r²SCAN with HSE06 band edges predicts that P on Si's site in reidite (ZrSiO4) (I41/a) (remark: further charges may be stable) has a transition level above valence band (+1/0) of 4.89 eV and a transition level below conduction band (+1/0) of 1.08 eV.

r²SCAN with HSE06 band edges predicts that Ce on Li's site in Cs3LiTi7O16 (P1) (remark: further charges may be stable) has a transition level above valence band (+3/+2) of 3.00 eV, a transition level below conduction band (+3/+2) of 1.55 eV, a transition level above valence band (+2/+1) of 4.38 eV and a transition level below conduction band (+2/+1) of 0.18 eV.

r²SCAN with HSE06 band edges predicts that aluminum on the tin site in orthorhombic In$_2$SnO$_5$ (Cmcm) (remark: further charges may be stable) has a transition level above valence band (+1/0) of 1.22 eV, a transition level below conduction band (+1/0) of 1.70 eV, a transition level above valence band (0/-1) of 1.41 eV and a transition level below conduction band (0/-1) of 1.51 eV.

HSE06 gives S vacancy in Cu2HgSiS4 (Pmn21) (site 2a at 0 0.36 0.09) a transition level above valence band (0/-1) of 1.39 eV and a transition level below conduction band (0/-1) of 0.25 eV.

HSE06 predicts that W on Sb's site in Sr2SmSbO6 (P21/c) (remark: 4f levels left out) has a transition level above valence band (+1/0) of 3.98 eV, a transition level below conduction band (+1/0) of 1.65 eV, a transition level above valence band (0/-1) of 4.52 eV and a transition level below conduction band (0/-1) of 1.11 eV.

HSE06 gives interstitial Se in Zn2TeSe (I-42d) a transition level above valence band (+2/0) of 0.24 eV and a transition level below conduction band (+2/0) of 2.04 eV.

r²SCAN with HSE06 band edges predicts that a lutetium interstitial in orthorhombic lutetium molybdate (Pbcn) has a transition level above valence band (+3/+2) of 3.34 eV, a transition level below conduction band (+3/+2) of 2.15 eV, a transition level above valence band (+2/+1) of 4.21 eV, a transition level below conduction band (+2/+1) of 1.27 eV, a transition level above valence band (+1/0) of 4.76 eV and a transition level below conduction band (+1/0) of 0.72 eV.

DD-RSH-CAM gives carbon on the oxygen site in triclinic niobia (P1) (Wyckoff position 1a (0.44, 0.32, 0.56)) a transition level above valence band (+2/+1) of 1.87 eV, a transition level below conduction band (+2/+1) of 2.16 eV, a transition level above valence band (-1/-2) of 2.40 eV and a transition level below conduction band (-1/-2) of 1.63 eV.

DD-RSH-CAM gives silicon on the boron site in monoclinic NaBS$_2$O$_8$ (P2/c) a transition level above valence band (+1/-1) of 7.29 eV and a transition level below conduction band (+1/-1) of 4.48 eV.

r²SCAN with HSE06 band edges gives lithium on the zinc site in rhombohedral ZnAlPSe (R3m) (remark: further charges may be stable) a transition level above valence band (0/-1) of 0.62 eV and a transition level below conduction band (0/-1) of 2.30 eV.

PBE0 predicts that a pair made of nitrogen on the oxygen site and lithium on the zinc site in monoclinic indium gallium zinc oxide (P2/m) (chemically ordered alloy) (remark: Li_Zn–N_O(+4) has rearranged away from the named sites; Li_Zn–N_O(+4) may not be converged) has a transition level above valence band (+4/+3) of 1.04 eV.

HSE06 predicts that carbon on the nitrogen site in chalcopyrite beryllium silicon nitride has a transition level above valence band (+2/+1) of 0.47 eV, a transition level below conduction band (+2/+1) of 4.40 eV, a transition level above valence band (+1/0) of 0.84 eV, a transition level below conduction band (+1/0) of 4.03 eV, a transition level above valence band (0/-1) of 2.12 eV and a transition level below conduction band (0/-1) of 2.75 eV.

HSE06 predicts that C on O's site in B-type Sc2O3 (C2/m) (site 2a at 0 0 0) (remark: further charges may be stable) has a transition level above valence band (+4/+2) of 2.10 eV, a transition level below conduction band (+4/+2) of 3.13 eV, a transition level above valence band (+2/+1) of 2.58 eV, a transition level below conduction band (+2/+1) of 2.64 eV, a transition level above valence band (+1/-1) of 2.75 eV and a transition level below conduction band (+1/-1) of 2.48 eV.

HSE06 gives a pair made of the oxygen vacancy and fluorine on the oxygen site in monoclinic hafnium dioxide (P2$_1$/c) a transition level above valence band (+3/+2) of 3.49 eV, a transition level below conduction band (+3/+2) of 2.20 eV, a transition level above valence band (+2/+1) of 3.76 eV, a transition level below conduction band (+2/+1) of 1.92 eV, a transition level above valence band (+1/0) of 5.00 eV and a transition level below conduction band (+1/0) of 0.68 eV.

r²SCAN with HSE06 band edges gives the boron vacancy in rhombohedral Sr$_7$Hf(BO$_3$)$_6$ (R-3) (remark: further charges may be stable) a transition level above valence band (+2/+1) of 0.61 eV, a transition level below conduction band (+2/+1) of 5.51 eV, a transition level above valence band (+1/0) of 1.50 eV, a transition level below conduction band (+1/0) of 4.63 eV, a transition level above valence band (0/-1) of 2.37 eV and a transition level below conduction band (0/-1) of 3.76 eV.

HSE06 gives Ag vacancy in Ag2HgGeS4 (Pc) (site 2a at 0.23 0.32 0.75) a transition level above valence band (+1/-1) of 0.16 eV and a transition level below conduction band (+1/-1) of 1.38 eV.